LAK on r2SCAN geometries gives a Ga atom (bonded to 4 O at 1.80 to 1.85 Å) in amorphous InGaZnO4 (cooled at 3 K/ps) (defect-free, quenched sample 4) (remark: such values missed their lab check; a learned potential made the glass) a C_Q (e²qQ/h) of ⁷¹Ga of 10.8 MHz.